crystal  symmetry  system  functional  remark  result
the reaction SiH3N(CH3)2* → SiH2N(CH3)2* + H* on Ni/Si-terminated NiSi(111) precovered with 1.9 dmap per nm²  -  1.54 nm² cell, dmap: 1-dimethylamino-2-propoxide  r2SCAN+rVV10//rev-vdW-DF2  the same calculation in rev-vdW-DF2 missed its lab check on clean surfaces' barriers; an adsorbed state may be short-lived; the layer has a lower arrangement that the search missed  activation barrier relative to the adsorbed reactant 0.03 eV
clean GaN (10$\bar{1}$0) facet  -  reaction N2H4(g) → NH2* + NH2* (dissociative adsorption; NH2 goes to the Ga atom and NH2 to the N atom) at two bonded surface atoms (bare Ga and bare N), surface supercell of 1.32 nm²  transition-state theory on HSE06-D3(BJ)//r2SCAN+rVV10  r2SCAN+rVV10 missed its lab check on barriers; its electronic state is in doubt  base-10 logarithm of the per-site rate (s⁻¹, per free site) of barrier crossing from the gas at 1 Torr and 700 °C -3.1; base-10 logarithm of the per-site rate (s⁻¹, per free site) of barrier crossing from the gas at 1 Torr and 900 °C -1.8; base-10 logarithm of the per-site rate (s⁻¹, per free site) of barrier crossing from the gas at 1 Torr and 1100 °C -0.9; base-10 logarithm of the rate constant (s⁻¹) at 700 °C, with the adsorbed state as the initial state -1.3; base-10 logarithm of the rate constant (s⁻¹) at 900 °C, with the adsorbed state as the initial state 1.7; base-10 logarithm of the rate constant (s⁻¹) at 1100 °C, with the adsorbed state as the initial state 3.8
amorphous In-Ga oxide (In:Ga = 3:1)  -  O atom (bonded to 3 In and 1 Ga; to 2 In and 2 Ga without the defect; 3.57 Å from the defect) at an O vacancy (charge 0; the missing O was bonded to 2 In and 2 Ga; nearest metals Ga at 1.7 Å, In at 2.3 Å, Ga at 2.4 Å, In at 2.5 Å and Ga at 3.5 Å)  DFT (r2SCAN)  such values missed their lab check; a learned potential made the glass; the structure isn't a minimum in HSE06; it may ionize in a larger cell  C_Q (e²qQ/h) of ¹⁷O -3.14 MHz; asymmetry η$_Q$ of the quadrupole coupling tensor 0.03
BAs  F-43m  in tension along [211], other stresses relaxed  DFT (r2SCAN)  -  [01$\bar{1}$] lateral strain at a longitudinal tensile strain of 1% -0.1 %; [01$\bar{1}$] lateral strain at a longitudinal tensile strain of 2.5% -0.3 %; [01$\bar{1}$] lateral strain at a longitudinal tensile strain of 5% -0.6 %; [01$\bar{1}$] lateral strain at a longitudinal tensile strain of 7.5% -0.8 %; [01$\bar{1}$] lateral strain at a longitudinal tensile strain of 10% -0.9 %; [01$\bar{1}$] lateral strain at a longitudinal tensile strain of 12.5% -1.0 %
the aqueous cleavage of the Si-N bond of SiF3-NHCH3 (a cluster model of SiCN) by H3PO4  -  3 further explicit waters, etchant at 1 mol/L, associative path  ωB97M-V/C-PCM//B3LYP-D4  this method missed its lab check; no saddle was found, so a constrained structure stands in for it  free energy of the Si–O bond-forming transition state TS1 relative to the isolated reactants at 25 °C 29.0 kJ mol⁻¹
diamond (carbon)  -  Sn$_{C}$–O$_{C}$, spin-1/2 center with charge -1 and roughly C1 symmetry  r2SCAN on HSE06 geometries  -  total carbon spin population 0.92 electrons; total oxygen spin population 0.08 electrons; total tin spin population 0.00 electrons
carbon-doped Si$_3$Ge (P-4m2) containing 1.9×10²⁰ cm⁻³ of substitutional C_Si (0.521% of that sublattice)  -  ordered alloy, periodic neutral dopants, site beside 4 Si, r2SCAN lattice of the undoped material, site symmetry -42m, SOC not included  LAK on r2SCAN geometries  not checked against measurements; another form is close in energy, and other methods may prefer it  doped-to-undoped conduction band velocity ratio at the filling level for one electron per dopant, corrected for supercell band folding 1.01; spectral weight retained by the unfolded CB at the energy that one electron per dopant would fill it to 99 %; C contribution to the conduction band at the energy reached by filling it with one electron per dopant 0.1 %; host CB weight on the substitution site before doping (at E$_F$ for one electron per dopant) 0.3 %
β-Si$_3$N$_4$(0001) functionalized with NH$_2$ at 6.0/nm² and NH at 6.0/nm²  -  band of the scissor of NH2 bonded to Si (one mode per cell) at the reacting site before the step N-H* + SiCl4 → N-SiCl3* + HCl, simulation cell of 1.5 nm²  r2SCAN+rVV10  such values missed their lab check in r2SCAN+rVV10  harm. freq. 1528 1/cm; harmonic band position after H → D exchange 1146 1/cm
adsorbed SiHCl$_2$ on the Si-terminated tetragonal-phase WSi$_2$(112) slab with a preadsorbed N(CH$_3$)$_2$ coverage of 4.0 nm⁻²  -  A = 1.24 nm²  RPBE//rev-vdW-DF2  the same calculation in rev-vdW-DF2 missed its lab check on clean surfaces; an adsorbed state may be short-lived  adsorption energy difference from the bare surface (positive if weaker) 1.47 eV
gaseous Ge(CH2SiMe3)Cl3  -  name: trichloro(trimethylsilylmethyl)germane  G0W0@ωB97X-D3(BJ)//ωB97X-D3(BJ)  not checked against measurements  binding energy of occupied level 15, counted from the highest, with levels of like energy grouped 22.4 eV; binding energy of occupied level 16, counted from the highest, with levels of like energy grouped 23.5 eV; binding energy of occupied level 17, counted from the highest, with levels of like energy grouped 24.8 eV; binding energy of occupied level 18, counted from the highest, with levels of like energy grouped 26.1 eV
gas-phase ion-pair formation e⁻ + Ti(NHtBu)(OMe)3 → Ti(NHtBu)(OMe)2⁺ + OCH3⁻ + e⁻  -  -  PBE0-D3(BJ)//ωB97X-D3(BJ)  not checked against measurements  thermochemical threshold E$_{th}$(0 K) 8.74 eV
hydroxylated m-ZrO$_2$(001) (7.5 bridging OH nm⁻²)  -  recoil ejection of H from the surface, hydrogen at the very top of the slab, attached through 1 H–O bond, recoiling perpendicularly outward, 0 K, 1.07 nm² cell  r2SCAN molecular dynamics  not checked against measurements  estimated outward kinetic energy E$_k$ retained by the hydrogen atom after ejection by a recoil of 6.695 eV 0.42 eV; estimated outward kinetic energy E$_k$ retained by the hydrogen atom after ejection by a recoil of 7.472 eV 1.58 eV
combined attack of HF and H$_3$O⁺ on a TaO(OH)$_2$-OTaO(OH)$_2$ cluster representing Ta$_2$O$_5$ with Ta–O bond rupture in aqueous medium  -  3 extra explicit H2O, [preassociated etchant] = 1 M, via initial coordination of the entering group to the metal  r2SCAN-D4/SMD//B3LYP-D4  this method missed its lab check; includes the metal's uptake of water; the metal may hold too few waters; forms with a further bridge, which can be much lower, were left out  G(reactant complex) − G(separated reactants) at 25 °C -108.5 kJ mol⁻¹
Pd_3 on α-cristobalite SiO$_2$(101) with 4.9 F/nm²  -  lowest total energy among the structures sampled, no cluster-surface reaction  DFT (PBEsol)  the same calculation in r2SCAN+rVV10 missed its lab check; a cluster changed between flat and heaped in this method; the flat form isn't level  formation energy per atom with respect to bulk metal 2.76 eV; cohesive energy per atom of the adsorbed cluster, including its bonding to the surface, vs. free atoms (positive = bound) 1.68 eV
Pd(111) with 1.0 Cl per nm² on its terrace  -  etch step *PdCl + *Cl → PdCl2(g) (the Pd is an adatom, and takes Cl from the terrace), 1.05 nm² cell  transition-state theory on rev-vdW-DF2//r2SCAN+rVV10  not checked against measurements; a higher saddle may lie on the way; its electronic state is in doubt; the products lie above the transition state  log10 of the rate constant for crossing the barrier (in s⁻¹) at 25 °C 11.5; log10 of the rate constant for crossing the barrier (in s⁻¹) at 250 °C 12.1
bare m-HfO$_2$($\bar{1}$11) surface  -  surface Hf atom (bonded to 5 O, and to O of the adsorbate; 1.1 Å below the adsorbate-free surface's top heavy atom) beside intact adsorbed CF3COOH, 0.76 nm⁻² coverage  PBEsol ΔSCF on r2SCAN+rVV10 geometries  its lab check passed, but had no case like this; at best metastable, as a reacted form is lower; a bond of the surface opens; less sure for a transition metal in a compound  XPS chemical shift of Hf 4f7/2 from the substrate component -0.03 eV
MoO$_2$Cl$_2$/AlN(10$\bar{1}$0)-(OH,H) with one OH on every top Al and one H on every top N  -  adsorbed without dissociation, 1.08/nm²  RPBE-D3//r2SCAN+rVV10  not checked against measurements; the surface is metastable, as it has a lower form  electronic adsorption energy ΔE$_{ads}$, exothermic negative -1.26 eV
monoclinic HfO2(001) on amorphous SiO2  -  O vacancy with added 2 H (charge +4; 0.5 Å into the amorphous SiO2 from the interface; nearest its centre are H at 0.9 Å, O at 1.5 Å and O at 2.1 Å) in a stack  PBEsol on HSE06 geometries  atoms' shifts narrowly missed their lab check; one small model of the interface; atoms move off their sites; the passivant doesn't stay bonded at the defect  initial-state shift in the 1s binding energy of one oxygen atom caused by the defect centered 6.2 Å away 1.08 eV; initial-state shift in the 1s binding energy of one oxygen atom caused by the defect centered 6.8 Å away 0.83 eV
alpha-quartz GeO2  P3121  interstitial H, net spin 1 μB at charge 0 and 0 μB at charge -1  HISS + one-dimensional multiphonon theory with HSE06 coupling  one charge is never the lowest (negative U); one vibration describes it poorly; near or past the s-wave limit, so it only shows fast capture; such values missed their lab check badly, and real capture can be far faster  electron-capture cross section of the 0 charge state at room temperature, direct multiphonon process 1.6e-13 cm²
ferroelectric o-phase (Pca21) HfO$_2$ (111) layer between two grounded Co (0001) contacts  -  thickness 6 cation layers, hcp-Co strained to the film's in-plane lattice, single domain, abrupt interfaces, cubic fluorite as the polarization reference  r2SCAN+rVV10  not checked against measurements; an electrode reconstructed  out-of-plane zero-field polarization of the structure at the film center, relative to cubic fluorite 33.4 μC/cm2; dielectric displacement at the film centre 33.8 μC/cm2; relative change in out-of-plane lattice spacing from bulk to film center at the same in-plane lattice -0.1 %
V2AlC  P63/mmc  MAX-phase structure, in tension along [0001], other stresses relaxed  DFT (r2SCAN)  -  V-Al bond length (most elongated bond of this type) under a tensile strain of 12.5% 2.983 Å; V-Al bond length (most elongated bond of this type) under a tensile strain of 15% 3.046 Å; V-Al bond length (most elongated bond of this type) under a tensile strain of 17.5% 3.111 Å; V-Al bond length (most elongated bond of this type) under a tensile strain of 20% 3.182 Å; V-Al bond length (most elongated bond of this type) under a tensile strain of 22.5% 3.256 Å; V-Al bond length (most elongated bond of this type) under a tensile strain of 25% 3.333 Å
MgZnSe$_2$  No. 115  point defect As$_{Se}$, alloy with an ordered atomic arrangement  r2SCAN+rVV10 with HSE06 band edges  such peaks were too low in GaN; this method missed its lab check on levels  PL band maximum ħω_max for radiative capture of a CBM electron in charge state 0 1.24 eV
single Mo adatom at a square-microfacet (A-type) step on the Os(0001) surface  -  -  r2SCAN+rVV10  this method missed its lab check on metal adatoms  adatom binding energy at the foot of the step, relative to the free atom (negative if bound) -6.532 eV
bare In0.5Ga0.5As(110)  -  surface In atom (bonded to 3 As, and to Br of the adsorbate; 0.3 Å below the adsorbate-free surface's top heavy atom) beside reacted HBr (split into Br (on In) and H (on As)), coverage 0.69 per nm²  r2SCAN ΔSCF on r2SCAN+rVV10 geometries  its lab check passed, but had no case like this; the alloy is an ordered stand-in; its calibration, in a metal, may not carry over; other products may be lower  In 3d5/2 binding energy (referenced to the vacuum level of the adsorbate-free surface, calibrated to one measured line) 448.83 eV